First-principles data

Calculations on MoReS3Se in P3m1 with LDA yield a formation energy from the elements of -0.8 eV per atom.
With PBEsol, we obtain for MgZnAl4O8 in F-43m a ν_VRH of 0.282, a polycrystalline longitudinal sound velocity of 9.026 km s⁻¹, a transverse sound velocity vt of the polycrystalline aggregate of 4.973 km s⁻¹ and a Debye characteristic temperature from elastic data of 779.2 K.
With GW (G0W0 from PBE), we obtain for SiGe in P-6m2 (+1.6% biaxial strain in the (0001) plane, other dimensions held) a calculated Eg (direct) of 0.825 eV.
Calculations on LaFePtGe2 in I-4m2 (+3% biaxial strain in the (001) plane) with PBEsol yield an average DOS within approximately ±0.2 eV of the Fermi level of 0.785 states/eV per atom, a spin polarization around the Fermi energy of -37.00 % and a maximum site-projected spin moment of 2.323 μ_B.
Calculations on zinc-blende AlAs in F-43m (-0.75% uniaxial strain along [111]) with WC yield a hole eff. mass (directional harmonic avg.) of 0.231 m0.
With PBE+U, we obtain for the cesium nickel tin fluoride CsNiSnF7 in Cmcm a calculated Eg sampled on the k-grid (possibly larger than the full-zone gap, set to 0 when less than 0.1 eV) of 3.62 eV.
With GFN1-xTB (tight binding), we obtain for the niobium tungsten molybdenum sulfide NbW2MoS8 in Pmm2 (+2% biaxial strain in the (010) plane) an atomic volume of 18 Å^3/atom.
With SevenNet-0 (machine-learned potential), we obtain for the Mn-Co-Pt compound MnCoPt in I4mm (+1.5% biaxial strain in the (100) plane, other dimensions held) an energy difference ΔE with respect to the unstrained lattice of 7.425 meV atom⁻¹ and an average in-plane stress (σxx + σyy)/2 (tensile > 0) of 5.805 GPa.
With PBEsol, we obtain for the niobium molybdenum carbide NbMoC2 in P4/mmm an atomic volume of 11 Å^3/atom.
Calculations on cubic Rb2SnI6 (+1.2% biaxial strain in the (001) plane) with HSE06 yield a calculated band gap of 0.9 eV.
With PBE, we obtain for Cd4CI4 in I4/mmm a formation energy from the elements of 0.2 eV per atom.
Calculations on MoSeS in C2/m (-1% biaxial strain in the (100) plane) with GFN1-xTB (tight binding) (remark: doubtful: it relaxed to a cell whose proportions differ from the given one's by over 8%) yield a calculated Eg (direct) of 1.374 eV.
Calculations on BaPd2PSb in P4mm with PET-MAD-S 1.6 (machine-learned potential) yield a C44 of 24.34 GPa.
Calculations on the tantalum niobium phosphide Ta2Nb5P7 in C2/m with MACE-MPA-0 (machine-learned potential) yield a formation energy from the elements of -0.6 eV per atom.
Calculations on half-Heusler NiZnSb with PBEsol yield a wavenumber of the lowest-lying optical phonon at the Brillouin zone centre (negative if imaginary) of 145.7 1/cm.
Calculations on the magnesium cadmium zinc sulfide Mg2CdZnS4 in P4/mmm with r2SCAN yield a formation energy from the elements of -1.2 eV per atom.